Crystal  Case  Functional  Remark  Result
chlorinated m-HfO2(-111) (2.3 terminal Cl/nm², 6.9 bridging Cl/nm²)  reaction Ru(tmm)(CO)3 → Ru(tmm)(CO)2* + CO (Ru(tmm)(CO)3 = tricarbonyl(trimethylenemethane)ruthenium), cell footprint 1.31 nm², gas pressure set to 10 Pa  transition-state theory on rev-vdW-DF2//r2SCAN+rVV10  this method missed its lab check on sticking probabilities; includes the strain of a crowded layer  log10 of the net rate per site in s⁻¹, ignoring competing reactions (150 °C) -16.5; log10 of the net rate per site in s⁻¹, ignoring competing reactions (250 °C) -13.2; log10 of the net rate per site in s⁻¹, ignoring competing reactions (350 °C) -10.9; log10 of the net rate per site in s⁻¹, ignoring competing reactions (450 °C) -9.2
bare TiN(100)  reaction Si2Cl6 → Si(SiCl3)Cl2* + Cl* at a full inhibitor layer of butanethiol (bound by BuSH → C4H9S* + ½ H2; 5.6 per nm²), less one molecule per cell,, 1.78 nm² cell  r2SCAN+rVV10  not checked against measurements; a product has no bond to the surface, and might desorb; includes a rearrangement of the surface; other bonds change too; the inhibitors move aside, over an unknown barrier; the reference layer relaxed to a lower form  reaction energy (from the separated reactants to the adsorbed products) -0.02 eV
methylated amorphous SiO2 with 2.8 Si-CH3/nm² and 1.4 OH/nm² (model of SiOCH)  reaction O-H* + Al(iBu)3 → O-Al(iBu)2* + isobutane (Al(iBu)3 = triisobutylaluminium) at a full inhibitor layer of (dimethylamino)trimethylsilane (bound by SiMe3(NMe2) + H* → SiC3H9* + C2H7N; 0.7 per nm²), simulation cell cross-section 1.45 nm²  r2SCAN+rVV10  not checked against measurements; one patch of a glass that a learned potential made; the slab may have a lower form  transition-state energy (relative to the separated reactants) 0.63 eV; activation barrier (from the adsorbed state) 1.46 eV; shift of the transition-state energy by the inhibitor (inhibited less uninhibited surface, each at its best site) 1.63 eV; reaction energy (from the separated reactants to the adsorbed products) -1.78 eV; reaction energy (from the separated reactants to the separated products) -1.43 eV
W(110), with half a layer of O in threefold hollows (2×1)  HfCl4 adsorbed on a full inhibitor layer of aniline (bound by aniline → C6H6N* + ½ H2; 3.5 per nm²), less one molecule per cell,, 1.70 nm² cell  rev-vdW-DF2//r2SCAN+rVV10  not checked against measurements; the inhibitors move aside, over an unknown barrier  molecular adsorption energy (negative if bound) -0.62 eV
Ru(10-10) (clean surface)  reaction Ru(EtCp)2 → C14H17Ru* + H* (by C-H scission; Ru(EtCp)2 = bis(ethylcyclopentadienyl)ruthenium) at a full inhibitor layer of (dimethylamino)trimethylsilane (bound by SiMe3(NMe2) → SiC5H14N* + ½ H2; 2.2 per nm²), less one molecule per cell,, cell footprint 0.92 nm², gas pressure set to 10 Pa  transition-state theory on r2SCAN+rVV10  not checked against measurements; assumes that the H is carried off; crowded by its periodic images; its electronic state is in doubt; r2SCAN+rVV10's magnetism here may be an artefact; with estimated vibrations  log10 of the net rate per site in s⁻¹, ignoring competing reactions (150 °C) 4.2; log10 of the net rate per site in s⁻¹, ignoring competing reactions (250 °C) 4.1; log10 of the net rate per site in s⁻¹, ignoring competing reactions (350 °C) 4.1
bare Cu(111)  reaction [C6H5N]H* + Cu(hfac)2 → [C6H5N]Cu(hfac)* + Hhfac (Cu(hfac)2 = bis(hexafluoroacetylacetonato)copper) at a full inhibitor layer of aniline (bound by aniline → C6H6N* + ½ H2; 5.4 per nm²), 1.48 nm² cell, gas at 10 Pa  transition-state theory on rev-vdW-DF2//r2SCAN+rVV10  not checked against measurements; a lower path may exist; crowded by its periodic images; from a constrained structure, not a true saddle; with estimated vibrations  Arrhenius activation energy of the reaction from the adsorbed state (250 °C) 6.09 eV; log10 of the rate constant of the reaction from the adsorbed state in s⁻¹ (250 °C) -44.6